Computed values

ωB97M-V/SMD//B3LYP-D4 run on the aqueous cleavage of the Si-H bond of Si(SiH3)3-H (a cluster model of silicon) by HF with H3O⁺, 3 further explicit waters, etchant at 1 mol/L, its parts already together, direct path with no adduct (remark: this method missed its lab check; the change with temperature is unreliable) finished: Δ‡G at 80 °C (greatest increase from the reactants or any preceding local minimum) = 123.8 kJ mol⁻¹, log10 of the pseudo-first-order Eyring rate constant per bond in s⁻¹ at 80 °C and 1 mol/L preassociated etchant = -5.4